Within transition-state theory on rev-vdW-DF2//r²SCAN+rVV10, the etch step *OH + *OH → *O + H2O(g) (H2O forming from OH and a neighbouring OH; once the site has reacted with 2 HBr) on bare m-WO3(001) surface (1.08 nm² surface cell) (remark: not checked against measurements; the initial surface may have a lower form) is found to have a lg(k/s⁻¹) for passage over the barrier at 25 °C of -0.7, a lg(k/s⁻¹) for passage over the barrier at 250 °C of 5.3 and a lg(k/s⁻¹) for passage over the barrier at 600 °C of 8.5.